Cl–H bond scission in adsorbed HCl to give adatoms on nitrogen-precovered Mo(110) (8.0 N atoms/nm²), supercell area of 1.12 nm² by harmonic transition-state theory on optB88-vdW//rev-vdW-DF2 (remark: the same calculation in rev-vdW-DF2 missed its lab check on clean surfaces' barriers; an adsorbed state may be short-lived) => log10 of the forward rate constant in s⁻¹ (200 °C) 5.8, log10 of the forward rate constant in s⁻¹ (300 °C) 6.9, log10 of the forward rate constant in s⁻¹ (400 °C) 7.7